DFT results

At the BEEF-vdW level, orthorhombic V2Pt3 (Immm) shows a volume per atom of 14.7 Å³/atom. At the DFT (PBEsol) level, trigonal LaGaN2 (P3_121) (-1.2% uniaxial strain along [0001]) shows a hole effective mass (harmonic mean over directions) of 1.314 m_e, a total energy per atom referenced to zero strain of 1.153 meV atom⁻¹ and a uniaxial stress (+ tensile, − compressive) of -2.005 GPa. At the DFT (r2SCAN) level, tetragonal cobalt(II) telluride (I4/m) shows a lattice parameter along the a axis of 9.078 angstrom, a length of lattice vector c of 3.722 angstrom, a mass per unit volume of 8.078 g/cc and a mean NN distance of 2.501 angstrom. When CoTe (hexagonal, P63/mmc) is measured, the density is 8.8 g/cm³ (298 K). At the Tersoff (force field) level, germanium-III (-1.5% biaxial strain in the (100) plane) shows a total energy per atom referenced to zero strain of 1.781 meV atom⁻¹ and a mean in-plane stress σ∥ (positive = tensile) of -0.871 GPa. At the SG4 level, tetragonal LiAg2TaSe4 (I-4) (-1.5% uniaxial strain along [100]) shows a total energy per atom referenced to zero strain of 0.398 meV atom⁻¹ and a uniaxial stress (+ tensile, − compressive) of -0.325 GPa. At the DFT (PBEsol) level, monoclinic Nb2TaSiGe5 (C2) (-1.2% biaxial strain in the (001) plane) shows a total energy per atom referenced to zero strain of 5.423 meV atom⁻¹ and a mean in-plane stress σ∥ (positive = tensile) of -4.749 GPa. At the HSE06@PBE level, MoWO6 (P4mm) (-2.4% uniaxial strain along [110]) shows a theoretical direct band gap of 1.403 eV. According to PET-OMat-S (machine-learned potential), RuNiAl2 (P4/mmm) (+3% biaxial strain in the (100) plane) has a total energy per atom referenced to zero strain of 23.18 meV atom⁻¹ and a mean in-plane stress σ∥ (positive = tensile) of 9.035 GPa.